Within hybrid DFT (HSE06), a vacancy of Mg next to interstitial H in MgO (Fm-3m) (charge 0, spin 1/2, about C4v symmetry, nucleus: Mg with 6 O at 2.04 to 2.15 Å, 2.14 Å from the atom with the most spin, mean of 4 alike) (remark: HSE06, which gave the structure, may spread the hole too far; the isotropic part lacks core polarization) is found to have a principal ²⁵Mg hyperfine value (smallest in size) of 1.66 MHz, a principal ²⁵Mg hyperfine value (middle in size) of 2.33 MHz and a principal ²⁵Mg hyperfine value (largest in size) of 2.38 MHz.